Simulation summary

## reaction Ni(tmeda)(C2H4)Cl* → Ni(tmeda)Cl* + C2H4* on Al-terminated Ni2Al3(10-11), tmeda: tetramethylethylenediamine
rev-vdW-DF2 results
remark: this method missed its lab check; the saddle has no imaginary mode on a rigid slab
activation barrier from the adsorbed reactant: 0.01 eV